Calculated properties

Q: What does r²SCAN+rVV10 shifted to the HSE06 gap give for C16H10F4I2N6O2 (No. 2)?
A: The refractive index at long wavelengths is 1.82, the electronic permittivity is 3.31, the refractive index at 589 nm is 1.87, the birefringence at long wavelengths is 0.408, the birefringence at 589 nm is 0.457 and the Abbe number is 21.

Q: What does r²SCAN give for TaNb12Ir3 (No. 47)?
A: The nearest neighbours (Nb–Nb) is 2.51 Å, the nearest neighbours (Nb–Ir) is 2.87 Å and the nearest neighbours (Ta–Nb) is 2.90 Å.